DFT results

crystal  symmetry  method  computed minimum direct energy gap [eV]  measured
ZnFr4Sb2  No. 166  PBEsol  0.784  -
ordered GaP0.6As0.4  No. 44  LDA  1.119  GaP0.6As0.4 (alloy, F-43m): smallest direct gap = 2.16 eV (polycrystal, 1e+17 carriers per cm³, 300 K, electroreflectance)